DFT results

Al₂O₉V₄ (P-3c1) by HSE (remark: the magnetic order is undecided) → magnetization M 0.00 μB/atom